First-principles data

r2SCAN run on Cd₂HgS₆Zn₃ in Pm, #6, Cl substituting for S (Cl_S) (site 4 of 6), 16.7% Cl finished: unit-cell parameter a = 6.867 angstrom, unit-cell edge length b = 3.961 angstrom, c-axis length = 10.27 angstrom, average nearest-neighbor distance at the 4-coordinate dopant site = 2.679 angstrom, lattice volume change on a per-atom basis = 3.717 %
r2SCAN run on Hf₃Si₂ in P4/mbm, #127, Pt substituting for Si (Pt_Si), 1 in 12 finished: unit-cell parameter a = 7.013 angstrom, c-axis length = 3.670 angstrom, average nearest-neighbor distance at the 9-coordinate dopant site = 2.769 angstrom, lattice volume change on a per-atom basis = 0.901 %